DFT results

B2GP-PLYP-D3(BJ)//ωB97X-D3(BJ) gives the gas-phase dissociative ionization e⁻ + IrCp(C2H4)(CO) → IrCp(CO)⁺ + C2H4 + 2 e⁻ (remark: not checked against measurements) a thermochemical threshold at 0 K of 9.77 eV.
r²SCAN-D4//ωB97X-D3(BJ) gives the gas-phase ion-pair formation e⁻ + HfCl(OMe)2 → Hf(OMe)2⁺ + Cl⁻ + e⁻ (remark: not checked against measurements) a thermochemical threshold at 0 K of 7.79 eV.